DFT results

r²SCAN+rVV10 predicts that RbTl3Np2Se6 (C2/m) has an energy of formation of -1.2 eV/atom. r²SCAN gives F$_4$K$_2$O$_2$U (C2/m, no. 12) an energy of formation of -3.3 eV/atom.